Computed values

r²SCAN predicts that monoclinic IrNiCr in #11 has a shear modulus of 114 GPa, a Young's modulus of 291 GPa, a Poisson ratio of 0.28, a density of 13.5 g/cm³, a hydrostatic bulk modulus of 217 GPa and a universal anisotropy index of 0.30.
r²SCAN predicts that tetragonal IrLaCa$_2$Ba in #123 has a shear modulus of 17.8 GPa, a Young's modulus of 45.4 GPa, a Poisson ratio of 0.27, a density of 4.84 g/cm³, a hydrostatic bulk modulus of 32.4 GPa and a universal anisotropy index of 0.89.